Computed values

Calculations on Ba2BiVO6 [Cmc21] with r2SCAN yield an ε_∞ of 3.61, an ionic part of the relative permittivity of 8.87, a n of 1.90, a refractive index anisotropy (Δn) of 0.171, a R (below E_g) of 0.096 and a high-frequency polarizability α_∞ of 20.9 Å³ per formula unit. Calculations on electron transport in Al4As2O9 [Pbam, No. 55] with HSE06 with spin–orbit coupling yield a Seebeck coefficient (1e+18 cm⁻³ doping, 300 K) of -468 μV K⁻¹, a Seebeck coefficient (1e+19 cm⁻³ doping, 300 K) of -274 μV K⁻¹, a Seebeck coefficient (1e+20 cm⁻³ doping, 300 K) of -106 μV K⁻¹ and a Seebeck coefficient (1e+21 cm⁻³ doping, 300 K) of -27 μV K⁻¹. Calculations on ZnInGaSe4 [I-4] with r2SCAN with spin–orbit coupling yield an intrinsic electrical conductivity in the a direction divided by the relaxation time at 900 K of 0.00022 ×10¹⁸ per Ω m s and a c-axis electrical conductivity per relaxation time σ/τ of the undoped material at 900 K of 0.00019 ×10¹⁸ per Ω m s. With r2SCAN, we obtain for DyPdPb [P-62m, No. 189] a mean on-site interatomic force constant (IFC) for Dy of 84 N/m, a mean on-site interatomic force constant (IFC) for Pd of 74 N/m and a mean on-site interatomic force constant (IFC) for Pb of 112 N/m. Calculations on YMgAlGe2 [P3m1] with r2SCAN yield a Drude plasma frequency of 1.7 eV, an rms Fermi velocity of 0.39 ×10⁶ m/s, a ħω_ln of 19 meV, an α²F(ω)/ω-weighted RMS phonon energy of 23 meV, a product λ⟨ω²⟩ of electron-phonon coupling strength and mean-square phonon energy of 100 meV² and a median phonon energy weighted by α²F(ω)/ω of 19 meV. Calculations on electron transport in NH4In(HPO3)2 [P63mc, No. 186] with r2SCAN with spin–orbit coupling yield a maximum power factor per unit relaxation time (PF/τ) for Seebeck magnitudes ≥ 100 μV/K at room temperature of 4.4 ×10¹⁰ W/(m K² s). With r2SCAN with spin–orbit coupling, we obtain for electron transport in ZnBe3Se4 [P-43m, No. 215] a Seebeck coefficient (1e+18 cm⁻³ doping, 600 K) of -582 μV K⁻¹, a Seebeck coefficient (1e+19 cm⁻³ doping, 600 K) of -384 μV K⁻¹, a Seebeck coefficient (1e+20 cm⁻³ doping, 600 K) of -195 μV K⁻¹ and a Seebeck coefficient (1e+21 cm⁻³ doping, 600 K) of -62 μV K⁻¹. Calculations on Ba2SiTe2Se2 [P21/m, No. 11] (T = 300 K) with r2SCAN+rVV10 yield a median phonon mean free path for heat conduction of 18 nm, a median group velocity of heat-carrying phonons of 1.6 km/s and a median τ_ph (heat carriers) of 10 ps.